DFT-PBEsol predicts that an isolated Sn adatom on clean β-Mo2N(001) (adsorbed without reacting with the surface) (remark: the same calculation in r2SCAN+rVV10 missed its lab check; the program warned about an electronic state) has an adatom adsorption energy vs. free atom, sign chosen so that positive means bound of 4.62 eV.
PBEsol + Boltzmann transport with a constant mean free path predicts that MoZrGe (No. 62) (DFT-r2SCAN optimised structure, b0 < a0 < c0) (remark: not checked against measurements) has a transverse ordinary magnetoresistance Δρ/ρ0 (three-axis mean, B × mean free path = 100 T·nm) of 3.2 %, a transverse ordinary magnetoresistance Δρ/ρ0 (three-axis mean, B × mean free path = 1000 T·nm) of 77 %, a three-axis-averaged longitudinal orbital magnetoresistance at Bλ = 100 T·nm of 1.4 % and a three-axis-averaged longitudinal orbital magnetoresistance at Bλ = 1000 T·nm of 26 %.
binary-encounter-Bethe (BEB) theory on Hartree-Fock orbitals with an ωB97M-V threshold predicts that gaseous MoO2F2 (name: difluorodioxomolybdenum) (remark: not checked against measurements; Hartree-Fock's electronic state may differ from DFT's) has a peak total electron-impact ionisation cross-section of 7.53 Å² and a position of the maximum in the electron ionisation cross-section of 114 eV.
ωB97X-D3(BJ) gives gaseous iBu (name: isobutyl radical) a Hirshfeld charge of the CH2 group of -0.01 e, a Hirshfeld charge of the CH group of 0.00 e, a Hirshfeld charge per CH3 group of 0.01 e, a Hirshfeld group spin population ρ_spin(CH2) of 0.85, a Hirshfeld group spin population ρ_spin(CH) of 0.10 and a Hirshfeld spin per CH3 unit of 0.02.